[HSE06] SnGe4Si5 (I-4): computed direct band gap = 1.70 eV, computed band-gap energy (incl. SOC) = 0.97 eV